{"compound": "(010)-oriented Co3NiSi2 surface", "space_group": "P2_1/m, #11", "system": "5.5 Å film", "method": "PET-OMat-S (machine-learned potential)", "surface energy σ [J m⁻²]": 2.26}
{"compound": "trigonal GST-147", "system": "Ti_Sb defect (site 1 of 2), 25% Ti", "method": "r2SCAN", "calculated ε(lowest unoccupied) − ε(highest occupied) [eV]": 0.000}
{"compound": "Ga3As2Sb", "space_group": "Imm2", "system": "(100) surface, 6.2 Å film", "method": "PBE0@PBE", "EA [eV]": 4.17}
{"compound": "Cs4CdAsP", "space_group": "R3m", "system": "(11-20) surface, 15.5 Å film", "method": "HSE06@PBE", "calculated minimum vertical band gap [eV]": 1.020}
{"compound": "InGa3As3Sb", "space_group": "Cm, #8", "method": "PBEsol", "cell parameter a [Å]": 13.78, "cell length b [Å]": 4.161, "lattice constant c [Å]": 7.211, "calculated density [g cm⁻³]": 5.465, "nearest-neighbor distance averaged over all atoms [Å]": 2.497, "β angle of the conventional unit cell [deg]": 99.82}
{"compound": "WMoSi4", "space_group": "P4/mmm", "method": "r2SCAN", "cell parameter a [Å]": 3.208, "lattice constant c [Å]": 7.812, "calculated density [g cm⁻³]": 8.097, "nearest-neighbor distance averaged over all atoms [Å]": 2.589, "minimum nearest-neighbour distance [Å]": 2.571}
{"compound": "cubic diamond (carbon)", "system": "(110) surface, 12.6 Å film, hydrogen-capped", "method": "PBE", "distance between the slab's top and bottom atomic planes, not counting H [Å]": 11.32, "smallest separation between two non-hydrogen atoms [Å]": 1.524}
{"compound": "(001)-oriented silicon surface", "system": "6.8 Å film, hydrogen-capped", "method": "PBEsol", "EA [eV]": 3.68}
{"compound": "CuZnO2", "space_group": "P3m1, #156", "method": "PBE+U", "density of states within about 0.2 eV of the Fermi energy [states/eV per atom]": 0.557, "mean Fermi velocity ⟨v_F⟩ [10⁵ m/s]": 2.582}
{"compound": "MgCdZnO3", "space_group": "Cm", "system": "(010) surface, 8.3 Å film", "method": "PBEsol", "nearest-neighbor distance averaged over all atoms [Å]": 1.955, "slab thickness between the outermost nuclei [Å]": 6.802, "minimum nearest-neighbour distance [Å]": 1.840}
{"compound": "ZrTi3O8", "space_group": "Cm, #8", "system": "neutral Zr_Ti defect (site 2 of 3), 36-atom cell, from the pure elements", "method": "PBEsol", "formation energy [eV]": -1.00}
{"compound": "AgP2BiS6", "system": "Si substituting for P (site 1 of 2) in a sheet, 1 in 6", "method": "HSE06", "remark": "doubtful", "EA [eV]": 6.42}